[PBEsol on HSE06 geometries] monoclinic HfO2 (space group P21/c), Nb on Hf's site next to interstitial F, charge -2, spin 1, about C1 symmetry, nucleus: Hf with 7 O at 2.07 to 2.23 Å, 3.47 Å from the atom with the most spin (remark: hardly checked against measurements for such a metal; the isotropic part lacks core polarization): A_iso(¹⁷⁷Hf) = 7.38 MHz, dipolar ¹⁷⁷Hf hyperfine coupling constant T (A∥ = a_iso + 2T) = 0.26 MHz
[PBEsol on HSE06 geometries] tetragonal hafnium orthosilicate (space group I4_1/amd, no. 141), Al dopant on a Si site complexed with antisite Si on the Hf sublattice (Al_Si–Si_Hf), charge 0, spin 1/2, about C1 symmetry, nucleus: Hf with 8 O at 2.10 to 2.43 Å, 3.54 Å from the atom with the most spin (remark: a lower, rearranged state exists; the isotropic part lacks core polarization): A_iso(¹⁷⁷Hf) = -8.20 MHz, dipolar ¹⁷⁷Hf hyperfine coupling constant T (A∥ = a_iso + 2T) = 0.45 MHz